Calculated properties

With r2SCAN+rVV10, we obtain for MoO2Cl2 adsorbed on a full inhibitor layer of acetic acid (bound by AcOH + OH* → C2H3O2* + H2O; 4.1 per nm²), less one molecule per cell, on amorphous TiO2 with 4.1 OH per nm² (1.46 nm² cell) (remark: one patch of a glass that a learned potential made) a shortest Cl–H distance between the molecule and the surface (Cl in the molecule, H in the surface) of 2.23 Å, a shortest O–Ti distance between the molecule and the surface (O in the molecule, Ti in the surface) of 2.14 Å, a shortest Mo–O distance between the molecule and the surface (Mo in the molecule, O in the surface) of 2.05 Å, a Mo height of the precursor above the pristine layer's top heavy atom of -0.4 Å and a net Bader charge of the adsorbed molecule of -0.13 e. With r2SCAN+rVV10, we obtain for MoCl5 adsorbed on a full inhibitor layer of butyl(dimethylamino)dimethylsilane (bound by SiMe2(nBu)(NMe2) + H* → SiC6H15* + C2H7N; 2.7 per nm²), less one molecule per cell, on a-Al2O3 slab with 7.2 surface OH per nm² (in-plane cell area 1.11 nm²) (remark: one patch of a glass that a learned potential made; the reference layer relaxed to a lower form; the slab has a lower form) a shortest Cl–H distance between the molecule and the surface (Cl in the molecule, H in the surface) of 2.23 Å, a shortest Mo–O distance between the molecule and the surface (Mo in the molecule, O in the surface) of 2.17 Å, a Mo height of the precursor above the pristine layer's top heavy atom of -1.3 Å and a net Bader charge of the adsorbed molecule of -0.15 e. Calculations on MoCl5 adsorbed on a full inhibitor layer of aniline (bound by aniline + OH* → C6H6N* + H2O; 2.7 per nm²), less one molecule per cell, on amorphous MoO3 with 4.1 OH per nm² (a model of molybdenum's native oxide) (1.46 nm² cell) with r2SCAN+rVV10 (remark: one patch of a glass that a learned potential made) yield a shortest Cl–H distance between the molecule and the surface (Cl in the molecule, H in the surface) of 2.38 Å, a shortest Cl–Mo distance between the molecule and the surface (Cl in the molecule, Mo in the surface) of 2.66 Å, a shortest Mo–O distance between the molecule and the surface (Mo in the molecule, O in the surface) of 1.85 Å, a Mo height of the precursor above the pristine layer's top heavy atom of -0.9 Å and a net Bader charge of the adsorbed molecule of -0.38 e. Calculations on HfCl4 adsorbed on a full inhibitor layer of bis(dimethylamino)dimethylsilane (bound by SiMe2(NMe2)2 + H* → SiC4H12N* + C2H7N; 1.7 per nm²), less one molecule per cell, on amorphous HfO2 with 6.7 OH per nm² (1.19 nm² cell) with r2SCAN+rVV10 (remark: one patch of a glass that a learned potential made) yield a shortest Cl–H distance between the molecule and the surface (Cl in the molecule, H in the surface) of 2.21 Å, a shortest Hf–O distance between the molecule and the surface (Hf in the molecule, O in the surface) of 1.96 Å, a Hf height of the precursor above the pristine layer's top heavy atom of -3.1 Å and a net Bader charge of the adsorbed molecule of -0.22 e. With r2SCAN+rVV10, we obtain for MoCl5 adsorbed on a full inhibitor layer of pivalic acid (bound by tBuCOOH + NH2* → C5H9O2* + NH3; 3.4 per nm²), less one molecule per cell, on a-Si3N4 with 4.3 NH2/nm² and 4.3 NH/nm² (in-plane cell area 1.16 nm²) (remark: one patch of a glass that a learned potential made; the slab has a lower form) a shortest Cl–H distance between the molecule and the surface (Cl in the molecule, H in the surface) of 2.30 Å, a shortest molybdenum–oxygen distance, from the molecule to an inhibitor of 2.09 Å, a Mo height of the precursor above the pristine layer's top heavy atom of -0.9 Å and a net Bader charge of the adsorbed molecule of -0.17 e.